First-principles data

DFT (r2SCAN) run on Ni3InAs (No. 59) finished: electron occupation of the 4s subshell per arsenic atom = 1.7, occupied As 4s band center relative to the Fermi level = -12.40 eV, electron occupation of the 4p subshell per arsenic atom = 3.7, occupied As 4p band center relative to the Fermi level = -5.22 eV
r2SCAN+rVV10 run on Au3SnSb (No. 11) finished: electron occupation of the 5d subshell per gold atom = 9.7, occupied Au 5d band center relative to the Fermi level = -4.65 eV, electron occupation of the 5s subshell per tin atom = 1.6, occupied Sn 5s band center relative to the Fermi level = -7.43 eV, electron occupation of the 5p subshell per tin atom = 2.7, occupied Sn 5p band center relative to the Fermi level = -3.81 eV
r2SCAN+U run on BiV5O10 (No. 12) finished: electron occupation of the 6s subshell per bismuth atom = 1.9, normalized first moment of the occupied Bi 6s projected density of states about the VBM = -10.28 eV, electron occupation of the 6p subshell per bismuth atom = 1.8, normalized first moment of the occupied Bi 6p projected density of states about the VBM = -3.47 eV, electron occupation of the 3d subshell per vanadium atom = 3.0, normalized first moment of the occupied V 3d projected density of states about the VBM = -3.48 eV
r2SCAN+rVV10 run on TaRh2Te6 (No. 12) finished: electron occupation of the 4d subshell per rhodium atom = 8.3, occupied Rh 4d band center relative to the Fermi level = -2.86 eV, electron occupation of the 5d subshell per tantalum atom = 4.1, occupied Ta 5d band center relative to the Fermi level = -2.66 eV, electron occupation of the 5s subshell per tellurium atom = 1.8, occupied Te 5s band center relative to the Fermi level = -11.72 eV